CsInBr2 (R-3m), +0.75% biaxial strain in the (0001) plane by DFT-PBEsol => lowest optical phonon at the zone centre (negative if imaginary) 32.64 cm⁻¹, mean electronic relative permittivity 3.794, long-wavelength refractive index (mean over directions) 1.948, birefringence (extraordinary less ordinary index) -0.106
Ni$_2$Ga$_2$Al (P$\bar{3}$m1), +0.5% biaxial strain in the (0001) plane by DFT-PBEsol => lowest optical phonon at the zone centre (negative if imaginary) 146.7 cm⁻¹
Cs$_2$KRbPt$_2$C$_4$ (Cm) by DFT-PBEsol => lowest optical phonon at the zone centre (negative if imaginary) 32.43 cm⁻¹
TiCuAl$_2$ (Imm2), on the lattice of CoCuAl2 by HSEsol => lowest optical phonon at the zone centre (negative if imaginary) 208.8 cm⁻¹
Ti$_3$S$_2$Se$_3$Te (P3m1), +3.6% shear strain between [11-20] and [1-100] by rVV10 => lowest optical phonon at the zone centre (negative if imaginary) 22.43 cm⁻¹
BaSn$_2$I$_6$ (R$\bar{3}$m) by rVV10 => lowest optical phonon at the zone centre (negative if imaginary) 16.62 cm⁻¹
CuGa$_2$AsS$_2$ (I$\bar{4}$m2), -1% uniaxial strain along [100] by PET-MAD-S 1.6+D3(BJ) (machine-learned potential) => lowest optical phonon at the zone centre (negative if imaginary) 71.59 cm⁻¹
Hf2Nb2Zn (I4/mmm) by DFT-PBEsol => lowest optical phonon at the zone centre (negative if imaginary) 78.61 cm⁻¹, resistivity from phonons at 300 K (in the basal plane) 25.88 μΩ cm, resistivity from phonons at 300 K (along c) 76.55 μΩ cm, electron-phonon coupling constant λ 0.823, electrons' mean free path at 300 K 2.718 nm
CuSiO$_3$ (Pmma), +1% biaxial strain in the (001) plane, other dimensions held by HSE06+D3(BJ) (remark: not the ground state) => lowest optical phonon at the zone centre (negative if imaginary) 42.44 cm⁻¹
Mo$_2$AlC (R$\bar{3}$m), on the lattice of Ti2AlC by DFT-PBEsol => lowest optical phonon at the zone centre (negative if imaginary) 137.3 cm⁻¹
BaCuTe2 (I-4m2) by SevenNet-l3i5 (machine-learned potential) => lowest optical phonon at the zone centre (negative if imaginary) 47.99 cm⁻¹
GeSe$_2$ (P6$_3$mc) by rVV10 (remark: doubtful: it relaxed to a cell whose proportions differ from the given one's by over 8%) => lowest optical phonon at the zone centre (negative if imaginary) 23.18 cm⁻¹
Zn$_2$TeSe (Cm), +0.8% biaxial strain in the (001) plane by DFT-PBEsol => lowest optical phonon at the zone centre (negative if imaginary) 35.70 cm⁻¹
GaB$_2$P$_3$ (P3m1), at 16 GPa by DFT-PBEsol => lowest optical phonon at the zone centre (negative if imaginary) 86.61 cm⁻¹
LaGe$_5$ (Immm), +2.25% biaxial strain in the (100) plane, other dimensions held by DFT-r2SCAN => lowest optical phonon at the zone centre (negative if imaginary) 67.92 cm⁻¹
CdHfN2 (I41/amd) by DFT-r2SCAN => lowest optical phonon at the zone centre (negative if imaginary) -41.19 cm⁻¹
TaRh2 (Cmmm), +1.6% biaxial strain in the (001) plane by DFT-r2SCAN => lowest optical phonon at the zone centre (negative if imaginary) 84.84 cm⁻¹
SrZnSn$_3$ (I4mm) by DFT-r2SCAN => lowest optical phonon at the zone centre (negative if imaginary) 45.75 cm⁻¹
sinoite (Si$_2$N$_2$O), +3% biaxial strain in the (001) plane by DFT-r2SCAN => lowest optical phonon at the zone centre (negative if imaginary) 197.0 cm⁻¹, mean lattice thermal conductivity at 300 K 119.5 W/(m K), mean lattice thermal conductivity at 300 K with a single isotope of each element 121.9 W/(m K)
ScAu4Al (F-43m) by SevenNet-0 (machine-learned potential) => lowest optical phonon at the zone centre (negative if imaginary) -76.51 cm⁻¹
SrYCuS3 (Cmcm) by PET-OMAD-S (machine-learned potential) => lowest optical phonon at the zone centre (negative if imaginary) 67.57 cm⁻¹
GeSbS3 (R-3), on the lattice of GeSbSe3 by DFT (LDA) => lowest optical phonon at the zone centre (negative if imaginary) 42.74 cm⁻¹
K$_2$MgSnTe$_4$ (I$\bar{4}$2m) by DFT-HSE06 => lowest optical phonon at the zone centre (negative if imaginary) 55.73 cm⁻¹
RuRh$_3$Al$_4$ (P4/mmm), on the lattice of RuCo3Al4 by DFT-HSE06 => lowest optical phonon at the zone centre (negative if imaginary) 119.8 cm⁻¹
KGdTe2 (R-3m), +0.8% uniaxial strain along [0001] by DFT-PBEsol => lowest optical phonon at the zone centre (negative if imaginary) 86.68 cm⁻¹
CaCu$_2$AgZn$_2$ (P$\bar{3}$m1) by SevenNet-l3i5 (machine-learned potential) => lowest optical phonon at the zone centre (negative if imaginary) 65.57 cm⁻¹
NiSi2 (Pnnm), on the lattice of PtSi2 by DFT-r2SCAN => lowest optical phonon at the zone centre (negative if imaginary) 89.87 cm⁻¹
ICl$_3$ (P$\bar{1}$), at 2 GPa by r2SCAN+D3(BJ) => lowest optical phonon at the zone centre (negative if imaginary) 60.78 cm⁻¹
Cu2InAlS4 (I-42m), -4.5% uniaxial strain along [001] by DFT-PBEsol => lowest optical phonon at the zone centre (negative if imaginary) 65.71 cm⁻¹
LaPdMnGe$_2$ (I$\bar{4}$m2), at 20 GPa by MACE-MPA-0 (machine-learned potential) => lowest optical phonon at the zone centre (negative if imaginary) 111.7 cm⁻¹
CsRb$_2$PF$_6$ (R3) by DFT-HSE06 => lowest optical phonon at the zone centre (negative if imaginary) 50.03 cm⁻¹
HfNbSi$_2$O$_7$ (C2), on the lattice of HfVSi2O7 by DFT-r2SCAN => lowest optical phonon at the zone centre (negative if imaginary) -59.75 cm⁻¹